DFT results

At the DFT (PBEsol) level, CsRb₂BiF₆ (space group R3) shows a lowest zone-center optical phonon frequency (negative if imaginary) of 60.01 cm^-1.
According to HSE06 hybrid DFT, Pd₃Cu₂Ge (space group Cmmm) has a lowest zone-center optical phonon frequency (negative if imaginary) of 89.91 cm^-1.
At the vdW-DF-cx level, O (space group Cmcm) (pressure: 1.5 GPa) shows a lowest zone-center optical phonon frequency (negative if imaginary) of 116.2 cm^-1.
According to DFT (PBEsol), V₆Pd₂CuAu (space group Amm2) (uniaxial strain ε = -3% along [001]) has a lowest zone-center optical phonon frequency (negative if imaginary) of 59.25 cm^-1.